Simulation summary

## Sr2CaB2Se6 (space group C2/m)
WC results
remark: doubtful: it includes the strain energy of another functional's geometry
formation energy: -1.1 eV per atom

## SrNi3B (space group Imma)
GAM results
formation energy: 0.0 eV per atom

## RbAu2As (space group Cmcm)
SCAN results
remark: doubtful: it includes the strain energy of another functional's geometry
formation energy: -0.5 eV per atom

## Au2AgCu2Sn2 (space group C2/m)
r²SCAN+SOC results
remark: doubtful: it includes the strain energy of another functional's geometry
formation energy: 0.0 eV per atom